layered hexagonal AlN alloyed with In (33.3% of the cation sublattice), flat layers imposed, film constrained in plane to the (0001) net of the wurtzite phase, equibiaxial strain +1%, alloy modeled by one Al32In16N48 SQS by HSE06 on r2SCAN+rVV10 geometries (remark: not checked against measurements) → highest filled level relative to the wurtzite film's (aligned at the anions) 0.65 eV, lowest empty level relative to the wurtzite film's (aligned at the anions) 0.39 eV
layered hexagonal Al0.67Sc0.33N alloyed with B (8.33% of the cation sublattice), flat layers imposed, film constrained in plane to the (0001) net of the wurtzite phase, equibiaxial strain +1%, alloy modeled by one Al28Sc16B4N48 SQS by HSE06 on r2SCAN+rVV10 geometries (remark: not checked against measurements) → highest filled level relative to the wurtzite film's (aligned at the anions) 0.61 eV, lowest empty level relative to the wurtzite film's (aligned at the anions) -0.27 eV
planar layered-hexagonal ZnO, constrained flat, coherent with the wurtzite (0001) plane under +1% biaxial strain by HSE06 on r2SCAN+rVV10 geometries (remark: not checked against measurements) → highest filled level relative to the wurtzite film's (aligned at the anions) 0.15 eV, lowest empty level relative to the wurtzite film's (aligned at the anions) 0.44 eV
layered hexagonal (held flat) Al0.75Sc0.25N with La on 16.7% of the cation sites, clamped to the wurtzite phase's (0001) plane at +3% biaxial strain, one quasi-random Al28Sc12La8N48 cell by HSE06 on r2SCAN+rVV10 geometries (remark: not checked against measurements) → highest filled level relative to the wurtzite film's (aligned at the anions) 0.51 eV, lowest empty level relative to the wurtzite film's (aligned at the anions) -0.36 eV
layered hexagonal AlN alloyed with Sc (16.7% of the cation sublattice), flat layers imposed, film constrained in plane to the (0001) net of the wurtzite phase, equibiaxial strain +1%, alloy modeled by one Al40Sc8N48 SQS by HSE06 on r2SCAN+rVV10 geometries (remark: not checked against measurements) → highest filled level relative to the wurtzite film's (aligned at the anions) 1.38 eV, lowest empty level relative to the wurtzite film's (aligned at the anions) -0.37 eV
layered hexagonal Al0.75Sc0.25N alloyed with Y (16.7% of the cation sublattice), flat layers imposed, film constrained in plane to the (0001) net of the wurtzite phase, equibiaxial strain -2%, alloy modeled by one Al28Sc12Y8N48 SQS by HSE06 on r2SCAN+rVV10 geometries (remark: not checked against measurements) → highest filled level relative to the wurtzite film's (aligned at the anions) 1.07 eV, lowest empty level relative to the wurtzite film's (aligned at the anions) -0.81 eV
layered hexagonal GaN alloyed with Y (16.7% of the cation sublattice), flat layers imposed, film constrained in plane to the (0001) net of the wurtzite phase, equibiaxial strain -1%, alloy modeled by one Ga40Y8N48 SQS by HSE06 on r2SCAN+rVV10 geometries (remark: not checked against measurements) → highest filled level relative to the wurtzite film's (aligned at the anions) 0.28 eV, lowest empty level relative to the wurtzite film's (aligned at the anions) -0.02 eV